Computed values

a-InGaZnO₄ obtained at a quenching rate of 3 K ps⁻¹, In atom (neighbours O at 2.08, 2.10, 2.14, 2.22, 2.37 and 2.48 Å; nearest metal Zn at 3.13 Å; 4.07 Å from the defect) at an O vacancy (charge +1; the missing O was bonded to 2 In, 1 Ga and 1 Zn; nearest metals Ga at 1.6 Å, Zn at 2.0 Å, In at 2.1 Å, In at 2.5 Å and Zn at 3.3 Å); r²SCAN (remark: not checked against measurements; a learned potential made the glass; this method's Ga and In couplings were 30 to 70% too small in two measured radicals; the isotropic part lacks core polarization; this form is never the stable one in HSE06); isotropic ¹¹⁵In HFCC: -43.6 MHz; A_min(¹¹⁵In) (hyperfine principal value of smallest magnitude): -43.1 MHz; A_mid(¹¹⁵In) (hyperfine principal value of intermediate magnitude): -43.4 MHz; ¹¹⁵In hyperfine interaction along the principal axis of strongest coupling: -44.2 MHz